Computed values

Q: What does DFT-PBE give for MgHf2O5 (space group Cmcm) (+0.75% [001] uniaxial strain) (remark: doubtful)?
A: The harmonic average of the effective mass of holes over crystal directions is 1.069 m0.

Task: estimate the DFT (LDA) result for Ge4SSe2Te (space group Pm).
Answer: harmonic average of the effective mass of holes over crystal directions 0.516 m0

Task: estimate the vdW-DF result for Ga2AlBN4 (space group Pm).
Answer: harmonic average of the effective mass of holes over crystal directions 0.632 m0

Task: estimate the DFT-PBEsol result for Zn4Te3S (space group Cm) (+1% [010] uniaxial strain).
Answer: harmonic average of the effective mass of holes over crystal directions 0.239 m0, strain energy Es 0.486 meV/atom and σ (uniaxial, tension positive) 0.666 GPa

Task: estimate the DFT (LDA) result for CrO3 (space group Ama2) (-0.8% biaxial strain in the (010) plane) (remark: doubtful).
Answer: harmonic average of the effective mass of holes over crystal directions 2.418 m0

Q: What does GLLB-SC give for beta-quartz GeO2 (space group P6222) (remark: doubtful)?
A: The harmonic average of the effective mass of holes over crystal directions is 4.572 m0.

Q: What does MS2 give for NaLiMg2F6 (space group Amm2) (pressure: 10 GPa)?
A: The harmonic average of the effective mass of holes over crystal directions is 2.238 m0.

Task: estimate the DFT-r2SCAN result for Cd4Bi6ICl (space group C2).
Answer: harmonic average of the effective mass of holes over crystal directions 0.275 m0